DFT results

formula & space group & case & method & remark & result \\
\hline
rutile germanium dioxide & P4$_2$/mnm & S–vacancy pair moving on the O sublattice, path: the lowest for long-range travel, charge 0 & HSE06 hybrid DFT & a rival form or path lies close; not checked against measurements & migration volume ΔV$_m$ = ∂E$_m$/∂P 13.9 Å³; biaxial strain sensitivity of the activation energy for migration, (001) plane, tension positive -289 meV/%; smallest signed change in migration barrier per unit tensile strain over all orientations, uniaxial stress along [100] -93 meV/%; maximum strain derivative of the migration barrier over orientations, uniaxial stress along [100] (tensile strain positive) -66 meV/% \\
O vacancy with added H and Cl near the interface of SiO2 on Si(001) (model 2) & - & d$_{int}$ = 0.8 Å (in Si, from interface #1) & HISS & one site in one model; not checked against measurements & energy to remove the bound H and Cl as free atoms at constant charge 0 4.57 eV; binding energy (positive if bound) relative to a free H atom and a free Cl atom (Fermi level at the VBM of Si) 4.57 eV; binding energy (positive if bound) relative to a free H atom and a free Cl atom (Fermi level at mid-gap of Si) 4.57 eV; binding energy (positive if bound) relative to a free H atom and a free Cl atom (Fermi level at the CBM of Si) 4.57 eV \\
α-cristobalite SiO$_2$(101) surface with 4.9 single silanol groups per nm² & - & band of the O-H stretch of OH bonded to Si (2 modes per cell) at the reacting site after the step O-Hf(C5H5)2Cl* + H2O → O-Hf(C5H5)2(OH)* + HCl (earlier: HfCp2Cl2 binds at O-H and loses Cl as HCl), lateral cell size 1.6 nm² & r2SCAN+rVV10 & the product may have lower forms & mean bond distance of the stretching bonds 0.962 Å; Cartesian force constant of the bonded pair projected onto the bond axis 49.7 eV/Å² \\
Cl substituting for Ni at the coincidence interface of NiAl(110) with N-terminated wurtzite AlN(000-1) & - & one solute atom per 0.93 nm², matched at 8:11 surface cells, rotated by 12.4°, AlN strained by 3.7% and -2.7% & RPBE & the same calculation in r2SCAN missed its lab check; an idealized interface, with no sites tried inside the AlN; a lower, rearranged form isn't counted; the conductor would break within itself first & effect of solute on work of separation, per solute atom, Rice-Wang (positive = cohesion-enhancing, negative = embrittling), NiAl-side fracture surface carrying the solute -1.96 eV \\
tungsten (W) & Im$\bar{3}$m & solute Al on the (110) surface, Al atom adsorbed at the step, Al–Al spacing 8.2 Å along it, steps running along [1$\bar{1}$1] between 11.6 Å terraces on non-reconstructed vicinal (5 4 $\bar{1}$) & DFT (PBEsol) & - & height relative to the unrelaxed step edge -0.18 Å; signed horizontal distance from the ideal, unrelaxed step edge (downhill positive) 2.45 Å; d$_{min}$(Al-W) 2.61 Å \\
HfO$_2$/SiO$_2$/Si$_{0.75}$Ge$_{0.25}$(001) (channel strained to Si) & - & added Br atom (bonded to 1 Si at 2.23 Å; 1.5 Å into the amorphous SiO2 from the Si0.75Ge0.25/SiO2 interface at the channel's lower face) at a Si dangling bond (backed by two Ge and one O) with added Br (charge 0; 0.6 Å into the amorphous SiO2 from the Si0.75Ge0.25/SiO2 interface at the channel's lower face) in a stack & r2SCAN ΔSCF on HSE06 geometries & atoms' shifts narrowly missed their lab check; one small model of the interface; the alloy is an ordered stand-in & bromine 3d5/2 core-electron binding energy (ref. Si$_{0.75}$Ge$_{0.25}$ VBM, single-line experimental calibration) 69.43 eV \\
SiO$_2$ on polar-face GaN & - & Ga atom (bonded to 3 N at 1.86 Å; 2.4 Å from the defect's centre; 3.2 Å into the GaN from the interface at the Ga face (0001) of GaN) at an N vacancy (charge +3; 3.9 Å into the GaN from the interface at the Ga face (0001) of GaN) in a stack & HSE06 hybrid DFT & one small model of the interface; an unsure alignment & ground-state IAO charge of Ga 0.88 e \\
iridium (Ir) & Fm$\bar{3}$m & step along [001] on the (110) surface, unreconstructed monolayer-high step modeled by a (650) vicinal slab with 14.9 Å terraces, at the Ir site having 9 neighbors within a radius of 3.25 Å & DFT (PBEsol) & - & outward relaxation perpendicular to the vicinal surface relative to the bulk-terminated position -0.04 Å; average bond length change relative to bulk -0.8 %; centre of gravity of the occupied d states referenced to the Fermi energy -3.20 eV \\
initially bare diamond(100), with symmetric dimers (2×1), after adsorbing 7.9 HF per nm² & - & lateral cell area of 1.01 nm² & r2SCAN+rVV10 & r2SCAN+rVV10's magnetism here may be an artefact; this method missed its lab check on level shifts & E$_{VBM}$ − E$_{vac}$ for the upper half of the slab -6.69 eV; LUMO level of the upper half of the slab relative to vacuum -1.23 eV \\
amorphous-phase ZrO$_2$ & - & reaction Zr-O + HBr → Zr-Br + H-O of one molecule with one Zr-O bond, attack on Zr bonded to 7 O, cleaving one typical 2.18 Å bond to O that links 3 Zr, at 102° and 103° to that bond & PBE0-D3(BJ) on r2SCAN+rVV10 geometries & not checked against measurements; a learned potential made the glass; other bonds change too; the search is unsure in glasses with a metal & pre-reactive complex energy relative to the separated reactants (free molecule and empty glass) 3.82 eV \\
tin (Sn) & I4$_1$/amd & β-Sn structure, shear on the (110) plane in the [001] direction, all other stress components relaxed & r2SCAN meta-GGA & past the first instability in r2SCAN & lowest phonon frequency at 10.5% shear strain (small-supercell wavevectors, translational modes excluded, negative if imaginary) 0.52 THz \\
amorphous InZnO_x (In/Zn = 1/5) & - & O atom (neighbours Zn at 1.89 Å (which has 4 O), Zn at 1.96 Å (4 O), Zn at 2.07 Å (5 O), In at 2.24 Å (6 O); 3.65 Å from the defect) at an O vacancy holding one H (charge -1; as H on metal; the missing O was bonded to 2 In and 2 Zn; nearest metals Zn at 1.8 Å, In at 2.3 Å, In at 2.4 Å, Zn at 2.7 Å and Zn at 3.6 Å) & LAK ΔSCF on r2SCAN geometries & not checked against measurements; a learned potential made the glass; it may ionize in a larger cell; metals trap two of the electrons, and in HSE06 such forms are almost never as stable as charge +1; without the cell's charged background, about 0.2 eV higher per unit of positive charge & O 1s core-level binding energy shift relative to the O average in the defect-free film -0.48 eV \\
bare monoclinic HfO2(001) & - & reacted H2O2 (split into HO2 (on Hf) and H (on O)), coverage 0.95 per nm² & r2SCAN on r2SCAN+rVV10 geometries & the surface is metastable, as it has a lower form; other products may be lower & vacuum level with the adsorbate relative to that of the adsorbate-free surface 0.09 eV \\
aqueous-phase scission of the Si-N linkage of the cluster Si(NHSiH$_3$)$_2$(NH$_2$)-NH$_2$ (model for Si3N4) by HO$_2$⁻, keeping the anion's O-O bond unbroken & - & associative attack at 1 molar etchant, with 3 more water molecules included explicitly & LC-ωPBE-D3(BJ)/SMD//B3LYP-D4 & this method missed its lab check; the change with temperature is unreliable; ωB97M-V's Si-N barriers are far below those from measured etch rates & log10 of the pseudo-first-order Eyring rate constant per bond in s⁻¹ at 80 °C and 1 mol/L etchant 5.7 \\
NbCl$_5$(ads) on NbSi$_2$(10$\bar{1}$2) (Si-term., 3.3 N(CH$_3$)$_2$/nm² preadsorbed) & - & simulation cell of 1.53 nm² in the surface plane & rev-vdW-DF2 & this method missed its lab check on clean surfaces; the layer rearranges into a higher form than its reference, and a lower one may exist; the search may have missed a lower arrangement of the layer & ΔE$_{ads}$ (negative for stable adsorption) -1.55 eV \\
amorphous GaZnO_x (Ga/Zn = 2/1) & - & O atom (bonded to 2 Ga; 3.01 Å from the defect) at interstitial H (charge -1; as H on metal; nearest metals Ga at 1.6 Å, Ga at 2.7 Å, Zn at 3.0 Å, Zn at 3.0 Å and Ga at 3.1 Å) & LAK on r2SCAN geometries & such values missed their lab check; a learned potential made the glass; usually not the lowest form at this charge & ¹⁷O QCC (C_Q) 4.92 MHz \\